Calculated properties

[GAM] Sr3Co2O4Cl2, (101) thin film, t ≈ 8 Å, outermost Co atoms replaced with Fe: work function = 3.83 eV
[DFT-PBEsol] La3Pd6Zn2Al, (10-10) thin film, thickness ≈ 10 Å, indices referred to the ordered cell: work function = 3.54 eV
[DFT-PBEsol] La6BiSe5 in C2/m, (010) surface, 13.0 Å film: work function = 2.43 eV
[DFT-r2SCAN] (1 1 0)-oriented tetragonal TaWMo2 surface in P4/mmm, 4.5 Å slab: work function = 4.51 eV